[ωB97X-D3(BJ)] saddle point for the gas-phase SnH3Cl + H2 → SnH4 + HCl protonolysis reaction, reaction path with spin multiplicity 1: Sn-Cl distance (breaking bond) = 2.79 Å, Sn-Cl Mayer bond order (breaking bond) = 0.44, H-H distance (breaking bond) = 0.93 Å, H-H Mayer bond order (breaking bond) = 0.47, Sn-H distance (forming bond) = 1.96 Å, Sn-H Mayer bond order (forming bond) = 0.40
[HSE06-D3(BJ)//r²SCAN+rVV10 with a ωB97M-V cluster correction] low-cristobalite SiO2(101) carrying 4.9 single silanol (≡Si–OH) sites per nm², etch step (*NH)SiF3 + HCl(g) → *NH2 + SiClF3(g) (HCl breaking the last Si-N back bond), simulation cell of 1.63 nm² (remark: r2SCAN+rVV10 missed its lab check on barriers; a higher saddle may lie on the way; the reference surface relaxed to a lower form; the saddle covers only a later part of the step; the saddle covers only part of the step): reverse barrier (from the adsorbed products) = 0.09 eV